Calculated properties

orthorhombic ZnCa$_2$O$_3$ in Cmc2$_1$, No. 36 / DFT-HSE06 / ΔH$_f$ -2.43 eV atom⁻¹
Ga2HfO5 in Cmcm / DFT-r2SCAN / ΔH$_f$ -2.64 eV atom⁻¹
orthorhombic RhTbSb in Pnma, No. 62 / r²SCAN+rVV10 / ΔH$_f$ -1.14 eV atom⁻¹
tetragonal Ag$_2$KSbS$_4$ in I$\bar{4}$2m, No. 121 / DFT-HSE06 / ΔH$_f$ -0.47 eV atom⁻¹
SrAlSiN3 in Cc / DFT-r2SCAN / ΔH$_f$ -1.47 eV atom⁻¹
T2-Al$_2$MgC$_2$ / r²SCAN+rVV10 / ΔH$_f$ -0.20 eV atom⁻¹
orthorhombic Bi$_3$ScBa$_3$ in Cmce, No. 64 / HSEsol / ΔH$_f$ -1.07 eV atom⁻¹
tetragonal GaTa$_4$Si in P4/nbm, No. 125 / DFT-r2SCAN / ΔH$_f$ -0.46 eV atom⁻¹
Ti13O22 in Cmce / DFT-r2SCAN / ΔH$_f$ -3.21 eV atom⁻¹
Ba4SnS5 in R-3m / r²SCAN+rVV10 / ΔH$_f$ -2.02 eV atom⁻¹
tetragonal In$_4$GeSb$_2$Te in I$\bar{4}$2m, No. 121 / DFT-r2SCAN / ΔH$_f$ -0.25 eV atom⁻¹
monoclinic In$_3$Se$_4$ in C2/m, No. 12 / r²SCAN+rVV10 / ΔH$_f$ -0.64 eV atom⁻¹